First-principles data

| compound | symmetry | theory | formation enthalpy [eV/atom] |
|---|---|---|---|
| tetragonal Pd5AgTe | #123 | PBEsol | -0.17 |